According to r²SCAN, RhSbSe (space group #61) has a bulk modulus B of 122 GPa.
According to r²SCAN, BeP2N4 (space group #122) has a bulk modulus B of 260 GPa.
At the r²SCAN level, the Sc-Zr-Tc-Zn compound Sc3Zr4Tc16Zn (space group #156) shows a bulk modulus B of 215 GPa.
At the GGA-PBEsol level, the calcium yttrium carbide Ca2YC6 (space group #139) shows a bulk modulus B of 81 GPa.
According to r²SCAN, the Mn-Os-Al compound MnOsAl3 (space group #107) has a bulk modulus B of 149 GPa.
At the r²SCAN level, NaHg5 (space group P6/mmm) shows a bulk modulus B of 26 GPa.
According to r2SCAN+D4, HgGa2Te2 (space group R-3m) has a bulk modulus B of 23 GPa.
At the r²SCAN level, MgTi3Pt4Ge4 (space group P-43m) shows a bulk modulus B of 150 GPa.
According to r²SCAN, GdLuO4 (space group #8) has a bulk modulus B of 160 GPa.
According to r²SCAN, Pd3Mg3Li3Si2P (space group #44) has a bulk modulus B of 92 GPa.
At the r²SCAN level, Ge4MoReN8 (space group #51) shows a bulk modulus B of 102 GPa.
According to r²SCAN, the lithium titanium nitride LiTi4N4 (space group #87) has a bulk modulus B of 187 GPa.
According to r²SCAN, LiWOsGa (space group F-43m) has a bulk modulus B of 218 GPa.
At the r2SCAN+rVV10 level, the barium palladium oxide Ba2PdO3 (space group #71) shows a bulk modulus B of 101 GPa.
According to r2SCAN+rVV10, Al2O2Se (space group #36) has a bulk modulus B of 76 GPa.
At the r²SCAN level, the lanthanum nickel copper silicide La2NiCu3Si4 (space group #115) shows a bulk modulus B of 118 GPa.
According to r2SCAN+U, LaCeCuO4 (space group P3m1) has a bulk modulus B of 128 GPa.
According to r²SCAN, the Hf-Zr-Ti-Pt compound HfZr2TiPt4 (space group #25) has a bulk modulus B of 182 GPa.
According to r2SCAN+rVV10, La5Zn2O2 (space group Ima2) has a bulk modulus B of 59 GPa.
According to r2SCAN+rVV10, In5As3Se3 (space group #25) has a bulk modulus B of 39 GPa.
At the r²SCAN level, the niobium vanadium oxide Nb3VO8 (space group #115) shows a bulk modulus B of 141 GPa.
At the r2SCAN+rVV10 level, Zn2AsP (space group #19) shows a bulk modulus B of 82 GPa.
At the GGA-PBEsol level, the thallium platinum oxide TlPt3O6 (space group #65) shows a bulk modulus B of 203 GPa.
At the r²SCAN level, the Cd-In-Sn compound Cd2InSn (space group #123) shows a bulk modulus B of 50 GPa.
At the r²SCAN level, the cobalt nickel boride Co3NiB4 (space group #6) shows a bulk modulus B of 312 GPa.
According to r²SCAN, the gallium phosphide GaP (space group #58) has a bulk modulus B of 84 GPa. As measured, GaP (F-43m) has a bulk modulus of 88.8 GPa (single crystal, 300 K, from single-crystal elastic constants).
At the r²SCAN level, the Mg-Cd compound MgCd (space group #187) (no spin) shows a bulk modulus B of 49 GPa.
At the r²SCAN level, Lu5CN4 (space group #129) shows a bulk modulus B of 175 GPa.
At the r2SCAN+rVV10 level, Ir3Rh2AgSb4Se8 (space group #147) shows a bulk modulus B of 126 GPa.
At the r²SCAN level, Sc2GaSi (space group Amm2) shows a bulk modulus B of 95 GPa.
According to r²SCAN, the lead molybdenum oxide Pb2MoO4 (space group #81) has a bulk modulus B of 57 GPa.
According to DFT-LDA, Ti2Hf2N3Cl2 (space group #164) has a bulk modulus B of 85 GPa.